DFT-r2SCAN run on tetragonal monostrontium ruthenate in I4/mcm, #140, ε_biax = -1% in the (110) plane finished: strain perpendicular to the (110) plane = 0.654 %
DFT-r2SCAN run on CaAl₂Ga₄ in I4/mmm, #139 finished: volume = 18.7 Å³ per atom